compound & space group & theory & result \\
\hline
PuYLi$_2$O$_6$ & R-3 & r2SCAN & distance to the next valence band of its spin 0.01 eV \\
ErSb$_2$O$_4$Cl & P4/mmm & r2SCAN & volume 15.4 Å³/atom \\
BaLa$_2$TeO$_8$ & P-1 & r2SCAN & electrons per atom (filled shells, Te 5s) 0.7; band centre from the valence band top (filled shells, Te 5s) -9.05 eV; electrons per atom (filled shells, Te 5p) 1.2; band centre from the valence band top (filled shells, Te 5p) -5.26 eV; electrons per atom (filled shells, O 2p) 4.8; band centre from the valence band top (filled shells, O 2p) -2.50 eV \\
YAg & Pnma & r2SCAN & unscreened plasma energy of free electrons 2.98 eV; least unscreened plasma energy over polarisations 2.40 eV; lowest plasmon 11.22 eV; plasmonic quality −ε1/ε2 at 633 nm 0.61; sunlight absorbed by an opaque piece 40 %; daylight through a 10 nm film 41 % \\
Sc$_8$AsSe$_4$S$_3$ & R-3m & r2SCAN & elastic constant (C11) 159 GPa; elastic constant (C12) 54.6 GPa; elastic constant (C13) 64.8 GPa; elastic constant (C33) 151 GPa; elastic constant (C44) 72.8 GPa; elastic constant (C14) -25.5 GPa \\
Zn$_2$PdMg & I4/mmm & r2SCAN & interband ε2 (3 eV) 11; interband ε2 (5 eV) 5.9 \\
CrMgLu$_2$O$_6$ & P-1 & r2SCAN+SOC & magnetic anisotropy constant 0.078 MJ/m³; magnetic anisotropy energy 0.053 meV per magnetic atom \\
UCaKCl$_6$ & P-31c & HSE06 & calculated least direct gap 3.33 eV \\